Computed values

LDA+U run on SnO2 [P3221, trigonal] (remark: doubtful) finished: harmonic mean of the directional hole effective masses = 4.325 m0
AM05 run on Hf8C5 [R-3m], on the lattice of Ti8C5 finished: DOS within ~0.4 eV of E_F = 0.365 states/eV per atom